Calculated properties

At the DD-PBE0 on HSE06 geometries level, a molybdenum substitutional on indium (Mo_In) in c-In2O3 (charge +2, spin 1/2, on the In site with 6 O at a mean 2.19 Å, about C2 symmetry, nucleus: Mo with 6 O at 1.87 to 2.19 Å, part of the defect and with the most spin) (remark: not checked against measurements) shows a quadrupole coupling constant e²qQ/h of ⁹⁵Mo of -3.35 MHz.

At the DD-PBE0 on HSE06 geometries level, a molybdenum substitutional on aluminum (Mo_Al) in corundum (Al2O3) (charge 0, spin 3/2, about C3 symmetry, nucleus: Mo with 6 O at 2.03 to 2.08 Å, part of the defect and with the most spin) (remark: not checked against measurements) shows a quadrupole coupling constant e²qQ/h of ⁹⁵Mo of -0.66 MHz.